Calculated properties

[r²SCAN] amorphous In-Ga-Zn oxide (In:Ga:Zn = 3:2:1), Ga atom (bonded to 4 O; 3.81 Å from the defect) at an O vacancy (charge 0; the missing O was bonded to 2 In, 1 Ga and 1 Zn; nearest metals Zn at 1.5 Å, Ga at 1.7 Å, In at 2.2 Å, In at 2.7 Å and In at 3.2 Å) (remark: not checked against measurements; a learned potential made the glass; with the core hole its sign may differ): initial-state Ga 1s core-level shift (CLS) from the mean Ga binding energy in the defect-free film = -0.13 eV, Ga 1s binding energy shift in the initial-state approximation, relative to the same atom without the defect = -0.03 eV
[HISS] CuAu-type In0.5Ga0.5As, copper replacing gallium, spin state with total moment 1 μB for defect charge -1 and 0 μB for defect charge -2 (remark: this method missed its lab check): (2-/-) charge transition level above the VBM = 0.53 eV, (2-/-) charge transition level below the CBM = 0.42 eV
[r2SCAN-D4//ωB97X-D3(BJ)] the reactant complex of the gas-phase ligand exchange ScCl3 + SiF4 → ScCl2F + SiClF3, singlet (remark: not checked against measurements): H(298 K) − ΣH(free reactants, 298 K) = -52.1 kJ/mol
[r2SCAN on r2SCAN+rVV10 geometries] fluorinated monoclinic HfO2(001) surface with 7.6 bridging F atoms per nm², Si atom (bonded to N and 3 C; one of 2 alike) of intact adsorbed SiMe3(NHSiMe3), adsorbate coverage of 0.95 per nm² (remark: one of several forms of this termination; the surface is metastable, as it has a lower form): ground-state QTAIM charge of Si = 2.88 e, Q_Bader of Si (final state, incl. core-hole charge) = 2.15 e, extra electrons in the adsorbate's Bader volumes with the core hole relative to the ground state (overestimate of charge transfer) = 0.09, initial-state ΔBE(Si 2p3/2) range across like atoms (max − min) = 0.06 eV
[r2SCAN on HSE06 geometries] ordered Hf0.5Zr0.5O2 (space group Pc), strontium replacing hafnium adjacent to an oxygen vacancy, polar orthorhombic phase, Hf and Zr in alternate (001) planes, charge -1, spin 1/2, on the O site with 2 Hf and 1 Zr at a mean 2.11 Å, about C1 symmetry, nucleus: O with 2 Hf at 2.12 to 2.24 Å and 2 Zr at 2.15 to 2.21 Å, 2.21 Å from the atom with the most spin (remark: in a test radical the isotropic part was over 25% off the all-electron value): Fermi contact hyperfine coupling a_iso of ¹⁷O = -12.7 MHz, anisotropic part b of the ¹⁷O hyperfine interaction (A∥ = a_iso + 2b) = -1.62 MHz
[DD-r2SCAN] beta-Si3N4 (space group P63/m), C on N's site next to a vacancy of N, on the N site with 3 Si neighbours at a mean 1.73 Å and the N site with 3 Si neighbours at a mean 1.74 Å, net spin 0 μB at charge +2 and 1 μB at charge +1, in a metastable form at charge +1 (remark: one charge is never the lowest (negative U); from an extrapolated curve; such barriers missed their lab check, and real ones can be far lower): classical thermal barrier for electron capture from the 1D configuration-coordinate model, starting charge state +2 = 1.20 eV
[ωB97M-V with measured sublimation enthalpies and rev-vdW-DF2's formation energy of the solid] the reaction Co(acac)2(g) + 2 SiH4(g) → CoSi2(s) + 2 CH3CCH(g) + 2 HCHO(g) + 2 CO(g) + 5 H2(g), acac: acetylacetonate (remark: this method missed its lab check): enthalpy change of the reaction at 298 K = 5.62 eV
[r2SCAN ΔSCF on HSE06 geometries] nitrided SiO2 on the 4H-SiC{0001} faces, C atom (bonded to 4 Si at 1.79 to 1.86 Å; 2.7 Å from the defect's centre; 1.6 Å into the 4H-SiC from the interface at the Si face (0001) of 4H-SiC) at interstitial H (charge 0; spin moment 1 μB; 1.1 Å into the amorphous SiO2 from the interface at the Si face (0001) of 4H-SiC) in a stack (remark: atoms' shifts narrowly missed their lab check; one small model of the interface; the mean of any spin-split line): C 1s core-level shift (CLS) referenced to the same atom in the defect-free cell = 0.58 eV
[harmonic transition-state theory on r2SCAN+rVV10//rev-vdW-DF2] surface reaction TiI2_ads → TiI_ads + I_ads on Ti5Si3(0001), Si/Ti termination (remark: the same calculation in rev-vdW-DF2 missed its lab check on barriers; run without spin, with rev-vdW-DF2's change with spin added; the program warned about an electronic state): base-10 logarithm of the per-site reverse rate constant in s⁻¹ at 300 °C and unit coverages = 7.0
[LAK on r2SCAN geometries] Ga-Zn-O in the amorphous phase (Ga:Zn at. ratio 1:5), O atom (bonded to 1 Ga and 3 Zn; 2.99 Å from the defect) at interstitial H (charge -1; as a hydroxyl; nearest metals Zn at 2.4 Å, Zn at 2.6 Å, Zn at 2.7 Å, Zn at 2.7 Å and Zn at 2.7 Å) (remark: such values missed their lab check; a learned potential made the glass; metals trap two of the electrons, and in HSE06 such forms are almost never as stable as charge +1; includes a lasting rearrangement of the glass): C_Q(¹⁷O) = -3.30 MHz
[rev-vdW-DF2 on r2SCAN+rVV10 geometries] Hf2Si2O5N2 with an amorphous structure, reaction Si-O + NH3 → Si-NH2 + H-O of one molecule with one Si-O bond, at one 1.61 Å bond picked for a low product, with the attacked Si bonded to 3 O and 1 N, and the leaving O to 1 Si and 1 Hf at an angle of 97° to the bond (remark: barely checked against measurements; a learned potential made the glass; probably about 0.2 eV too low, to judge by coupled cluster on molecules; the search is unsure in glasses with a metal; the highest of 2 saddles): energy of the activated complex relative to the free gas and the bare glass = 1.07 eV
[PBE0-D3(BJ)/SMD//B3LYP-D4] Si-Si bond of Si(OH)F-Si on an edge of an H-terminated ten-atom silicon cluster (a (100) surface model), oxidized by H2O2 in the presence of F⁻ in water, 3 more explicit waters, c(etchant) = 1 mol/L, etchant preassembled, oxidation in multiple steps (remark: this method missed its lab check): Gibbs free energy barrier at 25 °C (largest rise from the reactants or any preceding minimum) = 37.1 kJ/mol, decadic logarithm of the Eyring–Polanyi rate per bond in s⁻¹ at 25 °C with the pre-formed etchant complex at 1 mol dm⁻³ = 6.3
[r²SCAN] amorphous phase of In-Ga-Zn-O with 4:1:1 cation stoichiometry, Zn atom (bonded to 3 O; to 4 O without the defect; 1.69 Å from the defect) at an O vacancy (charge 0; the missing O was bonded to 2 In, 1 Ga and 1 Zn; nearest metals Zn at 1.7 Å, Ga at 1.7 Å, In at 2.4 Å, In at 2.4 Å and Ga at 3.3 Å) (remark: not checked against measurements; a learned potential made the glass; with the core hole its sign may differ): initial-state Zn 1s core-level shift (CLS) from the mean Zn binding energy in the defect-free film = 1.08 eV, Zn 1s binding energy shift in the initial-state approximation, relative to the same atom without the defect = 0.57 eV
[optB86b-vdW] CdCl2 on GaSe (antiparallel heterobilayer, AbbA CbA stacking), stacking listed bottom to top, anions in uppercase, layers strained to a common in-plane lattice constant (remark: not checked against measurements): absolute VBM position (referenced to the vacuum above) = -5.881 eV, conduction band edge Ec relative to the vacuum level on the upper side = -4.250 eV
[GGA-PBEsol] single-layer HfOI2 with the NbOI2-type structure, undisplaced configuration, polar-phase lattice constants (remark: not checked against measurements; it has no polar well): total energy minus that of the polar form = 0.0 meV per 8-atom cell
[r2SCAN+rVV10] am-Al2O3 with a surface F concentration of 7.2 at./nm², Mg atom (bonded to 6 C, and to 2 F of the surface) of intact adsorbed MgCp2, adsorbate coverage of 0.90 per nm² (remark: one small patch, and a learned potential made the glass; the surface is metastable, as it has a lower form; partly dissociated, with a bond stretched by over 18%; a bond of the surface opens): minimum bond distance r_min(Mg–C) = 2.32 Å, d_max(Mg–C) = 2.42 Å, length of the shortest bond from magnesium to surface fluorine = 1.96 Å, longest Mg–F bond length to the surface = 1.97 Å, height h above the top non-H atom of the adsorbate-free slab = 0.8 Å